Simulation summary

Task: estimate the PBEsol result for Te_P in a sheet of RhPCl2 (1 out of 9) (remark: doubtful: the cell isn't fully relaxed).
Answer: net spin magnetization integrated over the cell 0.983 μB and maximum site-projected spin moment 0.211 μB

Q: What does r²SCAN give for the (11-20) surface plane of trigonal LuLi2KSb2 (P-3m1) (9.2-Å-thick slab)?
A: The electron affinity χ is 2.36 eV.

Task: estimate the PBEsol result for the (100) surface plane of orthorhombic ordered Hg0.4Zn0.6Se (Imm2) (4.1-Å-thick slab).
Answer: theoretical direct band gap 1.758 eV

Task: estimate the r2SCAN+rVV10 result for v_O⁰ (site 4 of 8) in monoclinic V3TiO8 (Pm) (cell size N_atoms = 24).
Answer: theoretical widest DOS gap near the Fermi level EF 1.811 eV and theoretical gap between the highest occupied and lowest unoccupied levels 0.000 eV

Q: What does PBEsol give for C substituting for N in Fe3PtN (Pm-3m) (25% C)?
A: The average DOS within approximately ±0.4 eV of the Fermi level is 0.894 states/eV per atom, the spin polarization ratio near the Fermi energy is -45.88 %, the net spin magnetization integrated over the cell is 31.43 μB and the maximum site-projected spin moment is 2.289 μB.

Task: estimate the PET-MAD-S 1.6 (machine-learned potential) result for ZnCd5Se3S3 (Pm).
Answer: GH 17.32 GPa, aggregate Young's modulus Y (VRH) 47.10 GPa, maximum phonon frequency at Γ (simulation cell) 300.8 1/cm, Poisson's ratio (Hill) 0.360, vL (polycrystal) 3.929 km s⁻¹ and isotropic aggregate VS 1.839 km s⁻¹

Q: What does HSE06+D3(BJ) give for In_Sn (site 3 of 3) in trigonal Sn3TiS6Se2 (P3m1) (1 out of 12) (remark: doubtful)?
A: The theoretical widest DOS gap near the Fermi level EF is 0.889 eV, the net spin magnetization integrated over the cell is 0.000 μB and the maximum site-projected spin moment is 0.000 μB.

Q: What does r²SCAN give for trigonal Ga4In4SiP5Sb2 (P3m1) (dopants far apart)?
A: The theoretical gap between the highest occupied and lowest unoccupied levels is 0.000 eV.

Task: estimate the r²SCAN result for a neutral Y vacancy in CsRbY2Se4 (P-6m2) (32-atom cell).
Answer: average outward breathing displacement of the defect's nearest neighbours 0.212 Å and maximum change in position of a host atom 0.381 Å

Task: estimate the r²SCAN result for the (110) surface plane of tetragonal Cu2NbZr3 (P4/mmm) (9.3-Å-thick slab).
Answer: work function φ 3.87 eV

Q: What does PET-OMat-S (machine-learned potential) give for P_i⁰ in hexagonal MoPdP2 (P63/mmc) (supercell size: 32 atoms, reference: pure elements)?
A: The formation energy E_f is 2.62 eV.

Task: estimate the LDA result for a 2D sheet of orthorhombic InSb3S6 (Cmc21) (2-layer).
Answer: theoretical direct band gap 1.324 eV

Task: estimate the HSE06 result for P_Se in tetragonal Zn2CdMgSe4 (I-42m) (1 out of 16).
Answer: theoretical widest DOS gap near the Fermi level EF 2.078 eV and theoretical gap between the highest occupied and lowest unoccupied levels 0.000 eV

Q: What does PBEsol give for the (001) surface plane of tetragonal ordered Rb0.5Li0.5Br (P4/nmm) (9.6-Å-thick slab)?
A: The valence band maximum below the vacuum level is 5.80 eV.

Task: estimate the rVV10 result for Cr_Ta (site 1 of 2) in 6R-TaSe2 (1 out of 8) (remark: doubtful: the cells may differ in a second way, such as a distortion that only some of them made, so their differences needn't come from the stated change).
Answer: substitution energy E_sub 0.71 eV

Task: estimate the r2SCAN+SOC result for Sn_Bi in tetragonal BiGaPt5 (P4/mmm) (1 out of 4).
Answer: average DOS within approximately ±0.4 eV of the Fermi level 0.383 states/eV per atom

Task: estimate the optB88-vdW result for monoclinic ZrHfN (P2/m).
Answer: average DOS within approximately ±0.4 eV of the Fermi level 0.716 states/eV per atom

Q: What does mBEEF give for Sc2Au3In (P-3m1)?
A: The theoretical band gap is 0.00 eV.

Task: estimate the r²SCAN result for V_N⁰ (site 2 of 6) in trigonal AlScYN3 (P3m1) (cell size N_atoms = 48) (remark: doubtful).
Answer: net spin magnetization integrated over the cell 0.125 μB and maximum site-projected spin moment 0.007 μB

Q: What does HISS give for tetragonal AlAg2 (P4/nmm) (remark: doubtful)?
A: The average DOS within approximately ±0.4 eV of the Fermi level is 0.286 states/eV per atom.

Task: estimate the r²SCAN result for Bi_Ta in pyrochlore Ta2Ca2O7 (1 out of 8).
Answer: substitution energy E_sub 8.20 eV

Task: estimate the r²SCAN result for the (11-20) surface plane of hexagonal AuTa4C2As (P-6m2) (6.5-Å-thick slab).
Answer: ⟨dNN⟩ 2.253 Å, vertical distance between the film's topmost and bottommost nuclei 5.907 Å and shortest interatomic distance 2.076 Å

Task: estimate the HSE06 result for V_S⁰ (site 2 of 2) in hexagonal Cd3S2Te (P63mc) (cell size N_atoms = 48).
Answer: theoretical widest DOS gap near the Fermi level EF 0.959 eV and theoretical gap between the highest occupied and lowest unoccupied levels 0.959 eV

Task: estimate the HSE06+D3 result for monoclinic ZrHf3S2Se6 (Pm).
Answer: length of lattice vector a 6.290 Å, b-axis lattice constant 3.716 Å, c-axis length 12.86 Å, calculated density 6.432 g/cc, ⟨dNN⟩ 2.607 Å and lattice angle β of the conventional cell 90.17 °

Task: estimate the vdW-DF-C09 result for the (110) surface plane of tetragonal Pt2IrNb3 (P4/mmm) (4.0-Å-thick slab).
Answer: work function φ 4.07 eV

Q: What does optB88-vdW give for Ti substituting for Si in FeSi (Pm-3m) (1 in 16) (remark: doubtful: the average over energy may be far from the value at the Fermi level itself, and can even change the other way)?
A: The average DOS within approximately ±0.4 eV of the Fermi level is 0.510 states/eV per atom.

Q: What does SevenNet-0 (machine-learned potential) give for hexagonal Al3CuTi2 (P63/mmc)?
A: The stiffness matrix element C44 is 42.44 GPa, the maximum phonon frequency at Γ (simulation cell) is 487.4 1/cm, the Poisson's ratio (Hill) is 0.321, the vL (polycrystal) is 6.581 km s⁻¹, the isotropic aggregate VS is 3.378 km s⁻¹ and the θD^el is 453.1 K.

Task: estimate the PBEsol result for hexagonal Sn3RuCoZr3 (P-62c).
Answer: ΔHf -0.51 eV per atom

Task: estimate the r²SCAN result for V_As⁰ (site 4 of 4) in triclinic Pd4MgAs2 (P1) (supercell size: 28 atoms, reference: pure elements).
Answer: formation energy E_f 0.82 eV

Q: What does HSE06 give for trigonal InCuLu (P31m)?
A: The average DOS within approximately ±0.4 eV of the Fermi level is 0.309 states/eV per atom.

Q: What does r²SCAN give for a neutral Rh vacancy in Rh3Pt (Pm-3m) (32-atom cell)?
A: The average outward breathing displacement of the defect's nearest neighbours is -0.028 Å and the maximum change in position of a host atom is 0.049 Å.

Task: estimate the PBEsol+DMFT result for cubic AlCoIrMn (F-43m).
Answer: maximum long-time d-shell magnetic moment in the paramagnetic phase 3.441 μB and maximum instantaneous local moment of a d shell 3.629 μB